orthorhombic ZrTa₂Au (space group Ama2)
functional: RPBE
remark: doubtful: it includes the strain energy of another functional's geometry
enthalpy of mixing ΔH_mix from the Pm3̄n end members Zr₃Au and Ta₃Au: 0.266 meV per atom